tetragonal BaLa₂ZnS₅ (space group I4/mcm, #140) by revM06 → computed widest gap near the Fermi level 3.746 eV, computed gap between filled and empty levels 3.746 eV
monoclinic BaSiSe₃ (space group C2/m, #12), In incorporated on the Si sublattice, 1-in-8 replacement by TASK → computed widest gap near the Fermi level 3.309 eV, computed gap between filled and empty levels 0.000 eV
Cs7KCd4Pb4 (space group Cm), close pair by r²SCAN+rVV10 → interaction energy of the pair (negative for attraction) 0.062 eV
YGa2Sb (space group P4/mmm), neutral Y vacancy, 32-atom cell by r²SCAN+D3(BJ)+SOC → density of states within about 0.4 eV of the Fermi level 0.429 states/eV per atom
orthorhombic Li₇AuN₂ (space group Cmmm, #65) by optB86b-vdW → computed gap between filled and empty levels 0.116 eV
scheelite-type HfGeO₄, Re incorporated on the Hf sublattice, 1-in-10 replacement by DD-RSH-CAM → computed widest gap near the Fermi level 4.295 eV, computed gap between filled and empty levels 4.295 eV, net spin moment of the cell 1 μB, largest spin moment on one atom 0.668 μB
rhombohedral Mg₂Pb₃S₄Se (space group R3̄m, #166), (112̄0) facet, slab thickness = 8.0 Å by HSE06 → mean distance to the nearest neighbour 2.571 Å, distance between the film's outermost nuclei 6.773 Å, shortest distance between two atoms 2.434 Å
orthorhombic Ir₂RhAl₈ (space group Immm, #71), (001) facet, slab thickness = 5.7 Å by r²SCAN+SOC → work function 4.7 eV
monoclinic CuVO₃ (space group Cm, #8) by PBEsol → formation energy -1.7 eV/atom
rhombohedral Hf₃Zr₄TiN₈ (space group R3̄m, #166), C incorporated on the N sublattice (next to 3 Hf and 3 Zr), 1-in-16 replacement by PBEsol → density of states within about 0.4 eV of the Fermi level 0.326 states/eV per atom
K2CoV2O7 (space group P-421m) by HISS → computed widest gap near the Fermi level 4.863 eV, computed gap between filled and empty levels 4.863 eV, largest spin moment on one atom 2.631 μB
TiO (space group P-62m) by optB88-vdW (remark: doubtful: the average over energy may be far from the value at the Fermi level itself, and can even change the other way) → density of states within about 0.4 eV of the Fermi level 0.260 states/eV per atom
orthorhombic Rb₂Ag₂HfTe₄ (space group C222, #21) by r2SCAN → bulk modulus 20 GPa
triclinic Al₅Ga₃Ge₄O₂₀ (space group P1, #1) by PBEsol+D3(BJ) → mean electron effective mass 0.36 m_e
Na2Li2SrP2 (space group R-3m), (11-20) surface, 11.1 Å film by rev-vdW-DF2 → ionization energy 3.8 eV
monoclinic TiPt₂CuAl₂ (space group P2/m, #10), Ag incorporated on the Pt sublattice (12-fold site), 1-in-12 replacement by HSE06 → density of states within about 0.4 eV of the Fermi level 0.304 states/eV per atom